| Formula | Symmetry | Method | Remark | Result |
|---|---|---|---|---|
| yttrium rhodium zinc germanide Y₂Rh₅ZnGe₂ | P4/mbm, tetragonal | r²SCAN | - | CIE 1976 lightness 80; a* value -1; color parameter b* 12; chroma C* 12 |
| Ag₂CdI₂Br₂ | Pmn2₁, orthorhombic | r2SCAN+rVV10 | - | mean net atomic charge of Ag from Bader analysis 0.40 e; mean net atomic charge of Cd from Bader analysis 0.92 e; mean net atomic charge of I from Bader analysis -0.35 e; mean net atomic charge of Br from Bader analysis -0.51 e |
| yttrium palladium aluminum silicide Y₃PdAl₃Si₂ | P6̄2m, hexagonal | r²SCAN | - | single-crystal elastic constant C11 160 GPa; single-crystal elastic constant C12 64.2 GPa; single-crystal elastic constant C13 64.8 GPa; single-crystal elastic constant C33 191 GPa; single-crystal elastic constant C44 96.2 GPa |
| Sr2RhPd3Ga4 | P-4m2 | r²SCAN | - | ε_1 at 633 nm -12; imaginary permittivity ε″ at 633 nm 15 |
| K6Be4O(CO3)6 | R-3 | r²SCAN | - | shear modulus G 11.4 GPa; Young's modulus of elasticity 30.4 GPa; ν 0.34; crystal density 2.17 g/cm3; bulk modulus B 31.3 GPa; A^U 0.46 |
| Cu2CdGeSe2S2 | C2 | GW (G₀W₀@r2SCAN) | - | VBM quasiparticle weight Z 0.69; Z factor at the conduction band edge 0.76 |
| Zr4CoAu | P4/mcc | r²SCAN | - | Co quadrupolar coupling constant C_Q (absolute value) 5.40 MHz; highest pure quadrupole resonance frequency of cobalt 1.16 MHz |
| BaAgAuSiTe₄ | C2, monoclinic | r2SCAN+rVV10 | elastically unstable | single-crystal elastic constant C44 8.9 GPa; single-crystal elastic constant C55 11.0 GPa; single-crystal elastic constant C66 5.0 GPa; single-crystal elastic constant C15 -13.2 GPa; single-crystal elastic constant C25 0.3 GPa; single-crystal elastic constant C35 -9.8 GPa |
| calcium lanthanum zinc silicide CaLaZn₂Si₂ | P3̄m1, trigonal | r²SCAN | metallic, and in good metals electrons carry most of the heat | Pugh's ratio B/G 1.34; longitudinal wave velocity 5.42 km/s; transverse speed of sound 3.32 km/s; mean sound speed 3.67 km/s; Debye temp. 390 K; minimum lattice thermal conductivity κ_min 0.86 W m-1 K-1 |
| intermetallic Sr₂Pt₇Al₁₂ | P6̄, hexagonal | r²SCAN | - | Drude plasma energy ħΩ_p 3.59 eV; rms band velocity at the Fermi level 4.92 ×10⁵ m/s; ρ_0λ product 20.4 ×10⁻¹⁶ Ω m²; ω_p,min 2.37 eV; plasma frequency along the direction where it is highest 5.25 eV; resistivity scaling figure of merit ρλ for the best axis 10.8 ×10⁻¹⁶ Ω m² |
| intermetallic BaIn₄Bi₂ | P4₂/mnm, tetragonal | HSE | - | calculated VBM–CBM gap 0.0 eV |
| Ta5P3 | Pnma | r²SCAN | - | number of electrons in occupied 5d states per Ta atom 4.2; Ta 5d-band center vs. E_F (occupied states) -3.38 eV; number of electrons in occupied 3p states per P atom 3.6; P 3p-band center vs. E_F (occupied states) -5.52 eV |
| C₁₆H₈I₂N₂O₂ | P2₁/c, monoclinic | r2SCAN+rVV10 | - | electron effective mass 9.30 m0 |
| Ti4WGa3 | I4/mmm | r²SCAN | - | mean atomic volume 16 Å³/atom |
| Pd4AgAu4 | I4/mmm | r²SCAN | - | DOS(E_F) 0.46 per eV per atom |
| CsPuSbO₆ | Imma, orthorhombic | r2SCAN shifted to the HSE06 gap | - | refractive index n along [100] at λ = 589 nm 2.15; real part of the refractive index for E ∥ b at 589 nm 2.19; refractive index n_c at 589 nm 2.12 |
| thallium silver beryllium fluoride TlAgBeF₄ | P2₁/m, monoclinic | r2SCAN shifted to the HSE06 gap | - | threshold energy for direct absorption of 1 per micrometer 4.38 eV; calculated offset of the absorption onset above the band gap 0.10 eV; threshold energy for direct absorption of 10 per micrometer 5.43 eV; direct contribution to the absorption coefficient at 589 nm 0.00 per μm; photovoltaic efficiency limit of a 0.5 μm film from direct optical transitions 0.0 % |
| Cs4OCl2 | C2/m | r2SCAN+rVV10 shifted to the HSE06 gap | - | threshold energy for direct absorption of 1 per micrometer 3.95 eV; calculated offset of the absorption onset above the band gap 1.05 eV; threshold energy for direct absorption of 10 per micrometer 4.57 eV; direct contribution to the absorption coefficient at 589 nm 0.00 per μm; photovoltaic efficiency limit of a 0.5 μm film from direct optical transitions 0.8 % |
| barium iridium arsenide Ba₂Ir₃As₄ | Fmmm, orthorhombic | r²SCAN | - | DOS at E_F with SOC 0.71 per eV per atom |
| barium aluminum niobium oxide BaAlNbO₅ | C2/c, monoclinic | r²SCAN | - | electron effective mass 1.90 m0 |
| potassium calcium arsenide KCaAs | P4/nmm, tetragonal | r2SCAN+rVV10 | - | electron effective mass for density of states calculations 0.28 m0; effective density of states in the conduction band at 300 K 3.8e+18 cm^-3; E_CB2 − E_CB1 1.01 eV; hole effective mass 4.0 m0; density of states effective mass of holes 14 m0; N_v at 300 K 1.3e+21 cm^-3 |
| C₁₅H₁₀ClFO₃S | P1̄, triclinic | r2SCAN+rVV10 | - | electron effective mass 7.30 m0 |
| lanthanum zinc titanium oxide La₂ZnTi₂O₈ | P4̄m2, tetragonal | r²SCAN | - | average Bader volume of La 17.2 Å³; average Bader volume of Zn 11.8 Å³; average Bader volume of Ti 7.3 Å³; average Bader volume of O 14.0 Å³ |
| intermetallic Li₆HgSn | R3̄m, rhombohedral | r²SCAN | - | number of electrons in occupied 5d states per Hg atom 10; Hg 5d-band center vs. E_F (occupied states) -7.60 eV; number of electrons in occupied 5s states per Sn atom 1.6; Sn 5s-band center vs. E_F (occupied states) -7.08 eV; number of electrons in occupied 5p states per Sn atom 4.1; Sn 5p-band center vs. E_F (occupied states) -1.66 eV |